First-principles data

Within r2SCAN meta-GGA, a complex of a F interstitial defect and a substitutional N dopant in Si (charge 0, C1 but nearly Cs symmetry, local vibrational mode: the 3rd highest of 3) is found to have an isotope shift of the harmonic wavenumber (¹⁵N in place of ¹⁴N at the defect's N) of -17.6 cm-1 and an isotope shift of the harmonic wavenumber (³⁰Si in place of ²⁸Si at a Si 1.84 Å from the defect's N) of -2.5 cm-1.
A complex of a H interstitial defect and a Ga-on-Hf substitution in HfZrO4 (Pc, #7) (polar orthorhombic phase, Hf and Zr in alternate (001) planes, charge -2, C1 symmetry, local vibrational mode: the 2nd highest of 3) was studied in r2SCAN meta-GGA (remark: the structure may be metastable in r2SCAN), where its isotope shift of the harmonic wavenumber (D in place of the defect's H) equals -386.9 cm-1 and its harmonic H/D wavenumber ratio (D in place of the defect's H) equals 1.391.
A complex of a H interstitial defect and a La-on-Zr substitution in m-ZrO2 (charge -2, C1 symmetry, local vibrational mode: the highest of 3) was studied in r2SCAN meta-GGA, where its isotope shift of the harmonic wavenumber (D in place of the defect's H) equals -364.6 cm-1 and its harmonic H/D wavenumber ratio (D in place of the defect's H) equals 1.387.
B on Si's site next to Hf on Si's site in beta-Si3N4 (P63/m) (charge -1, C1 but nearly Cs symmetry, local vibrational mode: the 3rd highest of 3, in a phonon gap) was studied in r2SCAN meta-GGA (remark: its lab check passed, but had no case like this; may lie within the host's longitudinal optical band), where its isotope shift of the harmonic wavenumber (¹⁰B in place of ¹¹B at the defect's B) equals 6.5 cm-1 and its isotope shift of the harmonic wavenumber (¹⁵N in place of ¹⁴N at an N 1.78 Å from the defect's B) equals -5.5 cm-1.
Within r2SCAN meta-GGA, a complex of the O self-interstitial and the O self-interstitial in sapphire (Al2O3) (charge 0, C2 symmetry, local vibrational mode: the highest of 4 found about its light atoms) (remark: its lab check passed, but had no case like this; the structure may be metastable in r2SCAN) is found to have an isotope shift of the harmonic wavenumber (¹⁸O in place of ¹⁶O at both of the defect's O) of -34.9 cm-1.
A complex of a H interstitial defect and a C-on-Si substitution in α-quartz SiO2 (charge +1, C1 symmetry, local vibrational mode: the 2nd highest of 6) was studied in r2SCAN meta-GGA (remark: its lab check passed, but had no case like this), where its isotope shift of the harmonic wavenumber (¹³C in place of ¹²C at the defect's C) equals -39.8 cm-1 and its isotope shift of the harmonic wavenumber (¹⁸O in place of ¹⁶O at an O 1.27 Å from the defect's C) equals -14.8 cm-1.
Within r2SCAN meta-GGA, a complex of a vacant Ga site and a Si-on-Ga substitution in InGaZnO4 (P2/m, #10) (Ga and Zn ordered in rows, charge -2, C1 symmetry, local vibrational mode: the highest of 4, mainly a stretch of O-Si) (remark: its lab check passed, but had no case like this) is found to have an isotope shift of the harmonic wavenumber (³⁰Si in place of ²⁸Si at the defect's Si) of -13.4 cm-1 and an isotope shift of the harmonic wavenumber (¹⁸O in place of ¹⁶O at an O 1.61 Å from the defect's Si) of -27.1 cm-1.
A complex of an O interstitial defect and a F interstitial defect in zinc-blende SiGe (an ordered alloy, charge -1, Cs symmetry, local vibrational mode: the 4th highest of 7 found about its light atoms, mostly of atoms other than the defect's O and F) was studied in r2SCAN meta-GGA (remark: the defect has a further local mode, which wasn't calculated), where its isotope shift of the harmonic wavenumber (³⁰Si in place of ²⁸Si at a Si 1.63 Å from the defect's O) equals -10.9 cm-1.
Within r2SCAN meta-GGA, a complex of a F interstitial defect and a Si-on-Hf substitution in monoclinic HfO2 (charge -1, C1 symmetry, local vibrational mode: the 4th highest of 4) (remark: its lab check passed, but had no case like this) is found to have an isotope shift of the harmonic wavenumber (³⁰Si in place of ²⁸Si at the defect's Si) of -4.6 cm-1 and an isotope shift of the harmonic wavenumber (¹⁸O in place of ¹⁶O at an O 1.63 Å from the defect's Si) of -32.7 cm-1.
A complex of a H interstitial defect and a vacant Al site in AlN (charge -2, Cs symmetry, local vibrational mode: the 3rd highest of 3, a bend or wag of H across its bond to N) was studied in r2SCAN meta-GGA, where its isotope shift of the harmonic wavenumber (¹⁵N in place of ¹⁴N at an N 1.03 Å from the defect's H) equals -3.8 cm-1.
Within r2SCAN meta-GGA, a B-on-Ga substitution in GaN (charge 0, C3v symmetry, local vibrational mode: the 3rd highest of 4, 2-fold degenerate, in a phonon gap) (remark: its lab check passed, but had no case like this) is found to have an isotope shift of the harmonic wavenumber (¹⁰B in place of ¹¹B at the defect's B) of 4.4 cm-1.
Within r2SCAN meta-GGA, a complex of a H interstitial defect and a C antisite on the Si site in 4H-SiC (4H polytype, charge -1, Cs symmetry, local vibrational mode: the 3rd highest of 3, a bend or wag of H across its bond to C) is found to have an isotope shift of the harmonic wavenumber (D in place of the defect's H) of -343.7 cm-1, a harmonic H/D wavenumber ratio (D in place of the defect's H) of 1.339, an isotope shift of the harmonic wavenumber (¹³C in place of ¹²C at the defect's C) of -1.1 cm-1 and an isotope shift of the harmonic wavenumber (¹³C in place of ¹²C at a C 1.63 Å from the defect's C) of -1.7 cm-1.
A complex of a H interstitial defect and a N-on-O substitution in zircon-type HfSiO4 (charge +2, C1 symmetry, local vibrational mode: the 2nd highest of 4, a bend or wag of H across its bond to N) was studied in r2SCAN meta-GGA, where its isotope shift of the harmonic wavenumber (¹⁵N in place of ¹⁴N at the defect's N) equals -1.9 cm-1 and its isotope shift of the harmonic wavenumber (¹⁸O in place of ¹⁶O at an O 1.51 Å from the defect's N) equals -3.1 cm-1.
Within r2SCAN meta-GGA, a N interstitial defect in cubic In2O3 (charge +2, C1 symmetry, local vibrational mode: the 3rd highest of 3, mostly of atoms other than the defect's N) (remark: its lab check passed, but had no case like this) is found to have an isotope shift of the harmonic wavenumber (¹⁵N in place of ¹⁴N at the defect's N) of -2.2 cm-1.
A complex of a H interstitial defect and a H interstitial defect in cuprite (Cu2O) (charge 0, C1 symmetry, local vibrational mode: the 2nd highest of 6 found about its light atoms, mainly a stretch of Cu-H) was studied in r2SCAN meta-GGA (remark: the structure may be metastable in r2SCAN; the defect has a further local mode, which wasn't calculated; rough, as the stretch pulls hard on its neighbours), where its isotope shift of the harmonic wavenumber (D in place of H at both of the defect's H) equals -430.8 cm-1 and its harmonic H/D wavenumber ratio (D in place of H at both of the defect's H) equals 1.403.
Interstitial H in rhombohedral LaAlO3 (R-3c) (charge +1, C1 symmetry, local vibrational mode: the 2nd highest of 3, a bend or wag of H across its bond to O) was studied in r2SCAN meta-GGA, where its isotope shift of the harmonic wavenumber (D in place of the defect's H) equals -325.9 cm-1 and its harmonic H/D wavenumber ratio (D in place of the defect's H) equals 1.394.
Within r2SCAN meta-GGA, Al on Ga's site next to interstitial H in beta-Ga2O3 (C2/m) (charge +1, at a 6-fold site of Ga, Cs symmetry, local vibrational mode: the 2nd highest of 2, a bend or wag of H across its bond to O) is found to have an isotope shift of the harmonic wavenumber (¹⁸O in place of ¹⁶O at an O 0.97 Å from the defect's H) of -2.9 cm-1.
N on As's site next to a vacancy of As in zinc-blende GaAs (F-43m) (charge -1, C1 symmetry, local vibrational mode: the highest of 3) was studied in r2SCAN meta-GGA, where its isotope shift of the harmonic wavenumber (¹⁵N in place of ¹⁴N at the defect's N) equals -15.0 cm-1.
Within r2SCAN meta-GGA, a complex of a vacant Y site and an Al-on-Y substitution in cubic Y2O3 (Ia-3, #206) (charge -3, C1 symmetry, local vibrational mode: the 2nd highest of 2 found about its light atoms, mostly of atoms other than the defect's Al) (remark: its lab check passed, but had no case like this) is found to have an isotope shift of the harmonic wavenumber (¹⁸O in place of ¹⁶O at an O 1.82 Å from the defect's Al) of -21.6 cm-1.